* hexagonal Zn2Sc2O5 (P6_3/mmc, #194): r2SCAN net magnetic moment 0.00 μB/atom
* triclinic zinc pyrovanadate (P-1, #2): r2SCAN shear modulus 36 GPa, Young's modulus 98 GPa
* orthorhombic ordered Ta0.125Nb0.875Mn2Sn (Pmm2, #25), (012) surface: r2SCAN surface energy 1.34 J/m2
* orthorhombic ordered CuGe0.5Si0.5O3 (Pmmn, #59): r2SCAN+U bulk modulus 50 GPa
* cubic LiSr2BrO6 (Fm-3m, #225): r2SCAN bulk modulus 103 GPa
* Cu2WO6 (Pc): r2SCAN density 6.15 g/cm³, energy above competing phases 97 meV/atom, cohesive energy 4.92 eV/atom
* rhombohedral Ag3ZnFe3F14 (R-3m, #166): r2SCAN (remark: the magnetic order is undecided) largest atomic moment 3.98 μB, magnetisation 0.20 T, lead of parallel spins over the best other order -69 meV per magnetic atom
* TaFe2 (P63/mmc), (11-23) surface: r2SCAN surface energy 2.98 J/m2
* monoclinic Al2RuVO6 (C2, #5): r2SCAN+U formation energy -2.58 eV/atom
* tetragonal Ti3CTe (I4/mcm, #140): r2SCAN+rVV10 formation energy -0.61 eV/atom
* rhombohedral Nb2VMn3 (R-3m, #166), (20-25) surface: r2SCAN surface energy 2.65 J/m2
* PtVSbS6 (P-1): r2SCAN+rVV10 largest atomic moment 1.64 μB, magnetisation 0.00 T, lead of parallel spins over the best other order -17 meV per magnetic atom
* Co2Sn2Ge (P-6m2): r2SCAN formation energy 0.14 eV/atom
* tetragonal CaMn2Si2 (I4/mmm, #139): r2SCAN shear modulus 59 GPa, Young's modulus 138 GPa
* YCu4In (F-43m): r2SCAN net magnetic moment 0.00 μB/atom
* tetragonal Nb3In6Si (P4bm, #100): r2SCAN volume 22.4 Å³/atom
* MgTi4Fe2 (I4/mmm): r2SCAN formation energy 0.07 eV/atom
* orthorhombic CoPtGa2O6 (Ibca, #73): HSE06 calculated band gap 2.63 eV
* monoclinic Na4CdO3 (P2_1/c, #14): r2SCAN+rVV10 volume 14.3 Å³/atom
* orthorhombic As2TeS2 (Cmc2_1, #36), (010) surface: r2SCAN+rVV10 ionization energy 5.17 eV
* triclinic AuIrO4 (P-1, #2): r2SCAN volume 12.4 Å³/atom
* trigonal Zn3InSi (P3, #143): r2SCAN volume 18.4 Å³/atom
* monoclinic FeCrO3 (C2/m, #12): HSE06 formation energy -2.04 eV/atom
* Cu3O2(BO3) (P21/c): r2SCAN+U density 5.19 g/cm³, energy above competing phases 46 meV/atom
* rhombohedral Mg4BeSi5F30 (R-3, #148): r2SCAN calculated band gap 8.93 eV
* ZnAl2SnO6 (Pc): r2SCAN+rVV10 density 5.44 g/cm³, energy above competing phases 64 meV/atom, cohesive energy 5.56 eV/atom
* Co2PtB (Cmcm): r2SCAN volume 10.5 Å³/atom
* tetragonal Sr2ZnGeS5 (P4/nmm, #129): r2SCAN density 3.38 g/cm³, energy above competing phases 280 meV/atom, cohesive energy 3.85 eV/atom, states at Fermi level 0.02 per eV per atom
* FrFe2Cl7 (C2/m): r2SCAN+U volume 27.8 Å³/atom
* rhombohedral GaGe2Sb (R3m, #160): r2SCAN net magnetic moment 0.00 μB/atom
* orthorhombic CuTiO2(TeO3) (P2_12_12_1, #19): r2SCAN+rVV10 density 5.63 g/cm³, energy above competing phases 42 meV/atom, cohesive energy 5.08 eV/atom
* Cs2Au2Sn (Fdd2): r2SCAN volume 37.5 Å³/atom